DFT results

tetragonal MnSc2O2I4 (P-4m2) / r2SCAN+rVV10 / E_f: -2.08 eV per atom
tetragonal U2ReC2 (I4/mmm), no spin / r2SCAN meta-GGA / E_f: -0.17 eV per atom
orthorhombic Rb2CuVS4 (F222) / r2SCAN+rVV10 / density: 3.32 g/cm^3 / energy relative to competing phases: 6 meV atom⁻¹ / E_coh: 4.09 eV per atom
tetragonal Co3BeGa2 (P4/mmm) / r2SCAN meta-GGA / net magnetic moment μ: 0.00 μB/atom
triclinic (HNO3)2(Cl2) (P-1) / r2SCAN+D4 / energy relative to competing phases: 33 meV atom⁻¹
LaNb8N (P4/nmm) / r2SCAN meta-GGA / E_f: -0.25 eV per atom
cubic Ca3BiI3 (Pm-3m) / r2SCAN+rVV10 / density: 4.57 g/cm^3 / energy relative to competing phases: 10 meV atom⁻¹ / E_coh: 3.52 eV per atom
tetragonal ordered Cd0.25Zn0.75Te (I-42m) / HSE06 hybrid DFT / E_f: -0.61 eV per atom
hexagonal La8Ni5Al3I3 (P-6m2) / r2SCAN meta-GGA / density: 5.49 g/cm^3 / energy relative to competing phases: 22 meV atom⁻¹ / E_coh: 4.36 eV per atom / Fermi-level density of states: 0.46 per eV per atom
orthorhombic vanadium(II) iodide (VI2) (Pnma) / r2SCAN meta-GGA / mean atomic volume: 32.6 Å³ per atom
tetragonal ScAsTe (P4/nmm) / DFT (PBE) / net magnetic moment μ: 0.00 μB/atom
BiAuS2 (R-3m) / r2SCAN meta-GGA / net magnetic moment μ: 0.00 μB/atom